1. V_O + H near the interface of m-HfO2(001) on amorphous SiO2, 0.5 Å inside the m-HfO2 layer, measured from interface 2: TASK (remark: one site in one model; the passivant doesn't stay bonded at the defect; includes a wider rearrangement of the stack; its depth differs with its charge; the same calculation in HSE06 missed its lab check) transition level above valence band of monoclinic HfO2 (+3/+1) 2.10 eV